{"compound": "Cr10O16Sr3", "space_group": "Pmm2", "method": "r2SCAN+U", "volume [Å³/atom]": 12.3}
{"compound": "Li9MoO32Tc7", "space_group": "Cm", "method": "r²SCAN", "Bader charge of O [e]": -0.91}
{"compound": "FeIrS4", "space_group": "P21/c", "method": "r²SCAN", "volume [Å³/atom]": 14.3}
{"compound": "TiCl2", "space_group": "C2/c", "method": "r2SCAN+U+rVV10", "largest atomic moment [μB]": 1.51, "magnetisation [T]": 0.00, "lead of parallel spins over the best other order [meV per magnetic atom]": -105}
{"compound": "S2ScTl", "space_group": "P-3m1", "method": "HSE06", "calculated least direct gap [eV]": 2.78, "density [g/cm³]": 5.51, "energy above competing phases [meV/atom]": 29}
{"compound": "N2RbTc", "space_group": "I-42d", "method": "a test of r2SCAN+rVV10's magnetic order (no splitting calculated)", "mean altermagnetic splitting in HSE06 [eV]": 0.000}
{"compound": "CdCl6InRb3", "space_group": "R-3c", "method": "the Bethe-Salpeter equation (on r2SCAN's bands)", "binding energy of the lowest singlet exciton by the Bethe-Salpeter equation [eV]": 1.137, "height of the first bright exciton above the lowest singlet [meV]": 49, "separation of the lowest singlet from the first that isn't dark [meV]": 49, "height of the lowest singlet exciton above the lowest triplet [meV]": 1220.4}
{"compound": "F6NaV2", "space_group": "P4/n", "method": "PBE+U", "formation energy [eV/atom]": -3.12}